* HgCdTeS [I212121]: r2SCAN+rVV10 E_form -0.4 eV/atom
* ZnAlSbTe [Pmm2]: r²SCAN bulk modulus K 51 GPa